Simulation summary

Fm-3m SrO(100) covered by F-43m BeSe(100) / r2SCAN+rVV10 / work of separation per unit area 1.74 J/m^2 / shortest nearest-neighbor distance across the interface 1.53 angstrom / interface dipole 3.28 eV
Pbcn W2C(101) covered by P6/mmm BaAg5(10-10) / r2SCAN+rVV10 / work of separation per unit area 2.74 J/m^2 / shortest nearest-neighbor distance across the interface 2.33 angstrom / Φ(BaAg5) − Φ(W2C) 0.00560 eV
P4/nmm TaMoN(001) covered by P6/mmm LaZn5(11-21) / r2SCAN+rVV10 / work of separation per unit area 1.77 J/m^2 / shortest nearest-neighbor distance across the interface 2.14 angstrom / Φ(LaZn5) − Φ(TaMoN) 1.27 eV
Fm-3m BaS(100) on Pca21 ZrO2(100) / r2SCAN+rVV10 / work of separation per unit area 0.857 J/m^2 / shortest nearest-neighbor distance across the interface 2.46 angstrom / interface dipole -1.77 eV
Rh(111) on top of ZrSiO4(101) (zircon type) / r2SCAN+rVV10 (remark: this method failed a lab check: a work of adhesion's change between two substrates) / interface separation energy 1.35 J/m^2 / adhesion energy Wad (capped at twice the metal's surface energy) 1.35 J/m^2 / equilibrium contact angle 120 degrees
Cmce Bi2TeO6(110) covered by Im-3m Na(111) / r2SCAN+rVV10 (remark: this method failed a lab check: work of separation) / work of separation per unit area 2.59 J/m^2
Pnma BeAl2O4(010) covered by R-3m PtCoO2(0001) / r2SCAN+rVV10 (remark: this method failed a lab check: work of separation) / work of separation per unit area 1.96 J/m^2
P63/mmc WSe2(0001) covered by P42/ncm AuBr(001) / r2SCAN+rVV10 / work of separation per unit area 0.249 J/m^2 / shortest nearest-neighbor distance across the interface 3.59 angstrom / interface dipole -0.0349 eV
Pnma TiSi(001) covered by P-3m1 TiTe2(0001) / r2SCAN+rVV10 / work of separation per unit area 1.07 J/m^2 / shortest nearest-neighbor distance across the interface 2.61 angstrom / Φ(TiTe2) − Φ(TiSi) 0.930 eV
P21/c As2Se3(010) on R-3 BaSnF6(01-12) / r2SCAN+rVV10 / work of separation per unit area 0.225 J/m^2 / shortest nearest-neighbor distance across the interface 2.74 angstrom / interface dipole -0.101 eV
Ima2 Ca2Ga2O5(010) covered by Fm-3m CoSi2(110) / r2SCAN+rVV10 (remark: this method failed a lab check: work of separation) / work of separation per unit area 1.91 J/m^2
I4/mmm Ba2SnO4(001) covered by Pm-3m RuAl(100) / r2SCAN+rVV10 (remark: this method failed a lab check: work of separation) / work of separation per unit area 1.38 J/m^2
P63mc ZnO(0001)A covered by P-3m1 AgScSe2(10-10) / r2SCAN+rVV10 / work of separation per unit area 1.72 J/m^2 / shortest nearest-neighbor distance across the interface 1.88 angstrom / interface dipole 0.503 eV
Pm-3m HfIr3(100) on Im-3m W(100), fit 3 / r2SCAN+rVV10 / work of separation per unit area 6.08 J/m^2 / shortest nearest-neighbor distance across the interface 2.43 angstrom / Φ(HfIr3) − Φ(W) 0.664 eV
R-3m RbSmS2(0001) on F-43m GaAs(111)A, fit 2 / r2SCAN+rVV10 / work of separation per unit area 0.287 J/m^2 / shortest nearest-neighbor distance across the interface 3.57 angstrom / interface dipole -1.75 eV
R-3c AlF3(10-14) covered by Pm-3m SrTiO3(110) / r2SCAN+rVV10 / work of separation per unit area 1.89 J/m^2 / shortest nearest-neighbor distance across the interface 1.80 angstrom / interface dipole -3.66 eV
Fm-3m Pd(111) covered by P63/mmc Zn(0001) / r2SCAN+rVV10 / work of separation per unit area 3.32 J/m^2 / shortest nearest-neighbor distance across the interface 2.42 angstrom / Φ(Zn) − Φ(Pd) -1.03 eV
F-43m CdSe(111)A covered by Fm-3m Au(111), fit 4 / r2SCAN+rVV10 (remark: this method failed a lab check: work of separation) / work of separation per unit area 1.03 J/m^2
P-3m1 PtS2(0001) covered by Fm-3m Au(111) / r2SCAN+rVV10 (remark: this method failed a lab check: work of separation) / work of separation per unit area 0.861 J/m^2
Im-3m Cr(110) covered by Im-3m Li(110), fit 2 / r2SCAN+rVV10 / work of separation per unit area 2.33 J/m^2 / shortest nearest-neighbor distance across the interface 2.74 angstrom / Φ(Li) − Φ(Cr) -1.42 eV
Pm-3n Nb3Au(100) covered by Im-3m K(100) / r2SCAN+rVV10 / work of separation per unit area 1.28 J/m^2 / shortest nearest-neighbor distance across the interface 3.41 angstrom / Φ(K) − Φ(Nb3Au) -2.31 eV
P-3m1 CaMg2Bi2(0001) covered by Aea2 Si2CN4(100) / r2SCAN+rVV10 / work of separation per unit area 1.12 J/m^2 / shortest nearest-neighbor distance across the interface 1.98 angstrom / interface dipole 1.27 eV
Pnma MoO3(100) covered by P-3m1 SnS2(0001) / r2SCAN+rVV10 / work of separation per unit area 0.159 J/m^2 / shortest nearest-neighbor distance across the interface 3.09 angstrom / interface dipole -0.0896 eV
Cm ScAl3N4(010) [wurtzite (11-20)] covered by Pnma SrIn2O4(100) / r2SCAN+rVV10 / work of separation per unit area 2.21 J/m^2 / shortest nearest-neighbor distance across the interface 1.79 angstrom / interface dipole 0.319 eV